First-principles data

Crystal & System & Theory & Remark & Result \\
\hline
β-Si$_{3}$N$_{4}$(0001) covered with NH$_{2}$ (6.0 nm⁻²) and NH (6.0 nm⁻²) & band of the C-H stretch of CH3 bonded to N (one mode per cell) at the reacting site after the step N-Hf(NH2)(NEtMe)2* + NH3 → N-Hf(NH2)2(NEtMe)* + HNEtMe (earlier: Hf(NEtMe)4 binds at N-H and loses NEtMe as HNEtMe, then NH3 replaces the grafted group's NEtMe with NH2, releasing HNEtMe), computational cell 1.5 nm² in area & r2SCAN+rVV10 & the product may have lower forms & mean bond length ⟨r⟩ of the stretching bonds 1.102 angstrom; bond-parallel Cartesian force constant k$_{∥}$ between the two bonded atoms 27.1 eV/Å² \\
hydroxylated α-cristobalite SiO$_{2}$(101) (single silanols, 4.9 OH/nm²) & band of the symmetric In-C stretch of CH3 bonded to In (one mode per cell) at the reacting site after the step Hf-O-H* + InMe3 → Hf-O-InMe2* + CH4 (earlier: HfCl4 binds at O-H and loses Cl as HCl, then H2O replaces the grafted group's Cl with OH, releasing HCl (three times)), computational cell 1.6 nm² in area & PBEsol & the product may have lower forms & mean bond length ⟨r⟩ of the stretching bonds 2.130 angstrom \\
adsorbate-free Ir(111) & band of the antisymmetric N-C stretch of CH3 bonded to N (mixed with the rock of CH3 bonded to N; the higher in wavenumber of 2 such; 3 modes per cell) at the reacting site after the step Hf(NMe2)4 → Hf(NMe2)3* + NMe2*, computational cell 1.0 nm² in area & r2SCAN+rVV10 & the product may have lower forms & mean bond length ⟨r⟩ of the stretching bonds 1.457 angstrom; bond-parallel Cartesian force constant k$_{∥}$ between the two bonded atoms 19.1 eV/Å²; relative contribution of the named vibration to the band 62 % \\
clean ($\bar{1}$11) facet of m-HfO$_{2}$ & band of the Si-O stretch of O bonded to two Hf and Si (mixed with the symmetric N-C stretch of CH3 bonded to N; one mode per cell) at the reacting site after the step SiMe2(NMe2)2 → SiMe2(NMe2)* + NMe2*, computational cell 1.3 nm² in area & PBEsol & the product may have lower forms & mean bond length ⟨r⟩ of the stretching bonds 1.643 angstrom \\
H-saturated Si(100)-2×1 (two H per dimer, one on each Si) & band of the antisymmetric Al-C stretch of CH3 bonded to Al (one mode per cell) at the reacting site after the step Si-H* + AlMe3 → Si-AlMe2* + CH4, computational cell 1.2 nm² in area & rev-vdW-DF2 & the product may have lower forms & mean bond length ⟨r⟩ of the stretching bonds 1.964 angstrom \\
InGaZnO$_{4}$ (amorphous, surface OH: 6.9 nm⁻²) & band of the antisymmetric Si-Cl stretch of Cl bonded to Si (2 modes per cell) at the reacting site after the step O-H* + O-Si(SiCl3)Cl2* → (O)2Si(SiCl3)Cl* + HCl (earlier: Si2Cl6 binds at O-H and loses Cl as HCl; SiCl3 = trichlorosilyl), computational cell 1.2 nm² in area & rev-vdW-DF2 & one small patch, and a learned potential made the glass; the product may have lower forms & mean bond length ⟨r⟩ of the stretching bonds 2.062 angstrom \\